Task: estimate the HSE06 result for Sc on Hf's site next to interstitial Cu in monoclinic HfO2 (P21/c) (in its lowest form at each charge) (remark: not checked against measurements).
Answer: transition level above valence band (+1/0) 2.84 eV, pressure coefficient of the transition level's height above the valence band (+1/0) -1 meV/GPa and pressure coefficient of the transition level's depth below the conduction band (+1/0) 1 meV/GPa

Q: What does DD-r2SCAN give for Hg on Ge's site in rutile GeO2 (P42/mnm) (net spin 0 μB at charge +2 and 1 μB at charge +1)?
A: The transition level above valence band (+2/+1) is 0.47 eV and the transition level below conduction band (+2/+1) is 4.53 eV.

Q: What does r2SCAN+rVV10+SOC give for Bi substituting for Mo in free-standing monolayer 2H-MoSe2 (remark: such values missed their lab check)?
A: The transition level above valence band (+1/0) is -0.01 eV, the transition level below conduction band (+1/0) is 1.47 eV, the transition level relative to the vacuum level (+1/0) is -5.49 eV, the transition level above valence band (0/-1) is 0.77 eV, the transition level below conduction band (0/-1) is 0.69 eV and the transition level relative to the vacuum level (0/-1) is -4.71 eV.

Task: estimate the r2SCAN+rVV10 with HSE06 band edges result for a platinum atom occupying a cadmium lattice site (PtCd) in hexagonal CdS (remark: spin-orbit coupling matters here, and is left out; less sure for a partly filled d or f shell).
Answer: transition level above valence band (+1/0) 0.88 eV, transition level below conduction band (+1/0) 1.34 eV, transition level above valence band (0/-1) 1.73 eV and transition level below conduction band (0/-1) 0.50 eV

Q: What does HSE06 give for the carbon-yttrium pair (CAl–YAl) in α-Al2O3 (global-minimum configuration found for each charge state) (remark: not checked against measurements)?
A: The transition level above valence band (+1/0) is 4.68 eV, the pressure coefficient of the transition level's height above the valence band (+1/0) is -11 meV/GPa and the pressure coefficient of the transition level's depth below the conduction band (+1/0) is 62 meV/GPa.

Task: estimate the HISS result for the carbon-vacancy pair (CO–VO) in β-Ga2O3 (C2/m) (on O bonded to 4 Ga at 2.01 Å on average and O bonded to 3 Ga at 1.87 Å on average, magnetization 1 μB per cell at charge -1 and 0 μB per cell at charge -2, not the lowest-energy form at charge -1) (remark: one charge is never the lowest (negative U); this method missed its lab check).
Answer: transition level above valence band (-1/-2) 3.79 eV and transition level below conduction band (-1/-2) 1.60 eV

Q: What does G₀W₀@r2SCAN + r2SCAN relaxation energies give for a platinum atom occupying a hafnium lattice site (PtHf) in ordered Hf0.5Zr0.5O2 (Cmmm) (remark: spin-orbit coupling matters here, and is left out; less sure for a partly filled d or f shell; the host's gap may be too narrow; not converged with the cell's size; not checked against measurements)?
A: The transition level above valence band (+1/0) is 0.88 eV and the transition level above valence band (-2/-4) is 3.97 eV.

Task: estimate the HSE06 result for the zinc-vacancy pair (ZnGa–VGa) in GaN (net magnetization 1 μB (q = +1), 0 μB (q = 0)) (remark: the same atoms are lower as another defect).
Answer: transition level above valence band (+1/0) 1.10 eV and transition level below conduction band (+1/0) 2.11 eV